Simulation summary

Task: estimate the MS2 result for AlInGa2As4 [P3m1] (remark: doubtful: it includes the strain energy of another functional's geometry).
Answer: heat of formation -0.35 eV per atom

Task: estimate the GGA-PBE result for Pb3Ru2 [P-4c2] (remark: doubtful: it includes the strain energy of another functional's geometry).
Answer: heat of formation 0.30 eV per atom

Q: What does GGA-PBE give for Fe3Sb [Pm-3m] (remark: without LO-TO splitting)?
A: The highest optical phonon frequency at Γ is 241 cm⁻¹.

Task: estimate the GGA-PBE result for ZnCdO2 [R3m] (biaxially strained by +1% in the (11-20) plane) (remark: without LO-TO splitting).
Answer: highest optical phonon frequency at Γ 505 cm⁻¹

Q: What does GGA-PBEsol give for NbZrO4 [P21/m]?
A: The heat of formation is -2.96 eV per atom.

Q: What does PET-OMat-S (machine-learned potential) give for Bi2GaIn [P-4m2]?
A: The Voigt–Reuss–Hill shear modulus is 14.30 GPa, the Young's modulus (Voigt–Reuss–Hill average) is 37.24 GPa, the C11 is 54.11 GPa, the C12 is 15.20 GPa, the C13 is 25.05 GPa and the C33 is 43.46 GPa.

Task: estimate the r²SCAN result for a sheet of NbMoS3Se (remark: doubtful).
Answer: electron work function 6.11 eV

Q: What does GGA-PBE give for YLa3O6 [P3m1]?
A: The mean atomic volume is 15.9 A^3/atom.

Q: What does AM05 give for CaKBr2I [Pmma]?
A: The electron band mass is 0.36 m_e.

Q: What does SCAN give for CaSrSn2O6 [P4/mmm]?
A: The electron band mass is 0.23 m_e.

Task: estimate the rSCAN result for defect chalcopyrite CdGa2Te4 [I-4].
Answer: m_h* (harmonic average over directions) 0.233 m_e

Q: What does PET-OMat-S (machine-learned potential) give for InNaSTe [I212121] (remark: doubtful: it relaxed to a cell whose proportions differ from the given one's by over 8%; without LO-TO splitting)?
A: The highest optical phonon frequency at Γ is 280 cm⁻¹.

Q: What does PW91 give for B4 magnesia (P = 3 GPa)?
A: The theoretical minimum direct band gap is 3.453 eV.
When MgO (rock-salt, Fm-3m) at ambient pressure is measured, the band gap is 7.8 eV (approximate).

Q: What does GGA-PBE give for a 2D slab of niobium disulphide?
A: The nearest-neighbor distance averaged over all atoms is 2.483 Å, the vertical height h between the lowest and highest atoms is 3.078 Å, the lattice constant a is 3.376 Å and the avg. NN distance at the Nb site (6 neighbors) is 2.483 Å.

Task: estimate the PBE+D3(BJ) result for AsNbS4 [P-6m2].
Answer: mean atomic volume 19.1 A^3/atom

Q: What does PET-OMAD-S (machine-learned potential) give for Mo4ZrHfN6 [P312] (biaxially strained by -0.5% in the (0001) plane)?
A: The mean atomic volume is 10.4 A^3/atom.

Task: estimate the GGA-PBE result for ZrMoRuAu [F-43m] (at 2 GPa).
Answer: lattice constant a 6.503 Å, mass per unit volume 11.72 g/cm3, nearest-neighbor distance averaged over all atoms 2.816 Å and avg. NN distance at the Zr site (8 neighbors) 2.816 Å

Task: estimate the GGA-PBEsol result for In3O4Br [P4/mmm].
Answer: lattice constant a 3.840 Å, cell parameter along the c axis 8.529 Å, mass per unit volume 6.450 g/cm3, nearest-neighbor distance averaged over all atoms 2.286 Å, minimum first-shell coordination distance d_min of Br 3.460 Å and maximum distance from Br to its first-shell neighbors 4.264 Å

Q: What does GGA-PBEsol give for Al4Te2SeS [Cm]?
A: The heat of formation is -0.32 eV per atom.

Task: estimate the GGA-PBE result for NiPtFeMn [Pmmm] (uniaxial strain ∥ [100]: +3%).
Answer: maximum distance from Fe to its first-shell neighbors 2.659 Å and average Poisson strain -1.270 %

Task: estimate the LDA result for Ni2MnGe2 [Cmcm] (biaxially strained by -2% in the (100) plane) (remark: doubtful).
Answer: maximum distance from Mn to its first-shell neighbors 2.694 Å and strain perpendicular to the (100) plane 1.902 %

Q: What does GGA-PBEsol give for hexagonal lanthanum oxysulphide (uniaxial strain ∥ [0001]: +1.2%)?
A: The lattice constant a is 4.002 Å, the cell parameter along the c axis is 6.954 Å, the mass per unit volume is 5.885 g/cm3, the nearest-neighbor distance averaged over all atoms is 2.523 Å, the minimum first-shell coordination distance d_min of La is 2.398 Å and the maximum distance from La to its first-shell neighbors is 2.418 Å.
When La2O2S (A-type rare earth oxide, P-3m1) is measured, a = 4.051, c = 6.943 Å. When unstrained La2O2S (P-3m1) is measured, the density is 5.87 g/cm³ (293 K).

Q: What does optB88-vdW give for Al3In3As2Sb4 [Cm] (remark: doubtful: it includes the strain energy of another functional's geometry)?
A: The heat of formation is -0.21 eV per atom.

Task: estimate the GGA-PBEsol result for La2NiTiO6 [P4/mmm] (on the lattice of La2NiHfO6).
Answer: nearest-neighbor distance averaged over all atoms 2.114 Å and avg. NN distance at the Ti site (6 neighbors) 1.976 Å